indium fluoride in Pm-3m / HSE06 hybrid DFT / calculated band gap 6.14 eV; vs measured: InF3 (R-3c): band gap = 8.2 eV
WPdBa$_{2}$O$_{6}$ in I4/m / r2SCAN meta-GGA / calculated band gap 0.71 eV
ThAuCuTe$_{3}$ in Cmcm / HSE06 hybrid DFT / calculated band gap 0.22 eV
gold monosulfide in C2/m / HSE06 hybrid DFT / calculated band gap 0.00 eV
NaMgScCN$_{2}$F$_{4}$ in Pnma / HSE06 hybrid DFT / calculated band gap 5.28 eV
Sb$_{2}$S$_{2}$ICl in Pmc2$_{1}$ / HSE06+D3 / calculated band gap 2.31 eV
I$_{3}$Cl in Pmmn / HSE06 hybrid DFT / calculated band gap 2.00 eV
cesium silver antimony iodide in R-3 / HSE06 hybrid DFT / calculated band gap 0.99 eV
PbAs$_{2}$O$_{6}$ in P-31m / r2SCAN meta-GGA / calculated band gap 3.02 eV
Cs2HgS in R3m / HSE06 hybrid DFT / calculated band gap 2.33 eV
SnBa$_{2}$CsS$_{4}$Cl in I4/mcm / HSE06 hybrid DFT / calculated band gap 3.37 eV; vs measured: SnBa2CsS4Cl (α, monoclinic): band gap = 2.6 eV
lanthanum metaborate in C2/c / r2SCAN meta-GGA / calculated band gap 5.44 eV
Nd3AgSiS7 in P63 / r2SCAN+rVV10 (remark: 4f levels left out) / calculated band gap 1.99 eV
lithium niobate in Pna2$_{1}$ / HSE06 hybrid DFT / calculated band gap 4.64 eV; vs measured: LiNbO3 (R3c): optical gap = 3.78 eV (single crystal, indirect, non-reduced crystal, optical absorption)
Be$_{2}$CuRu in P4/mmm / r2SCAN meta-GGA / calculated band gap 0.00 eV
MgKSb in P4/nmm / evGW0 / calculated band gap 2.47 eV